Calculated properties

compound & symmetry & system & method & result \\
\hline
CaCd2AsP & P3m1 & - & HSEsol & calculated minimum direct band gap 1.23 eV; crystallographic density D$_{x}$ 5.44 g/cc; E$_{hull}$ (compound itself excluded from the hull) 4 meV/atom \\
CsCuZrSe$_{3}$ & Cmcm & - & DFT (PBE) & calculated minimum direct band gap 0.30 eV \\
CsTiF4 & P4/mbm & - & DFT (r2SCAN) & calculated minimum direct band gap 1.10 eV \\
CsAgSe & Pnma & - & hybrid DFT (HSE06) & calculated minimum direct band gap 3.03 eV \\
Li$_{4}$AgI$_{5}$ & I4/m & - & HSEsol & calculated minimum direct band gap 3.92 eV; crystallographic density D$_{x}$ 4.86 g/cc; E$_{hull}$ (compound itself excluded from the hull) 19 meV/atom \\
BeCoSiO$_{4}$ & I2$_{1}$2$_{1}$2$_{1}$ & - & r2SCAN+U & calculated minimum direct band gap 3.77 eV \\
KBaHgBi & F-43m & - & hybrid DFT (HSE06) & calculated minimum direct band gap 1.32 eV \\
KPF$_{6}$ (potassium hexafluorophosphate) & R-3 & - & hybrid DFT (HSE06) & calculated minimum direct band gap 10.08 eV \\
LiNiMnO4 & Imma & - & r2SCAN+U & calculated minimum direct band gap 0.80 eV \\
KAgS & Pnma & - & DFT (PBE) & calculated minimum direct band gap 2.26 eV \\
Ba$_{2}$H$_{3}$PO$_{3}$(HPO$_{3}$)$_{2}$ & P1 & no spin & DFT (r2SCAN) & calculated minimum direct band gap 6.11 eV \\
Lu$_{3}$SeSF$_{5}$ & P6$_{3}$mc & - & hybrid DFT (HSE06) & calculated minimum direct band gap 3.57 eV \\